At the optB86b-vdW level, In6P3Sb2As (P31m) (remark: doubtful: it includes the strain energy of another functional's geometry) shows a ΔE_mix vs. P3m1 In₂PAs and P3m1 In₂PSb of -0.803 meV atom⁻¹.